First-principles data

Ge8S3SeTe4 (space group R-3m)
functional: rev-vdW-DF2
V/N: 24 A^3/atom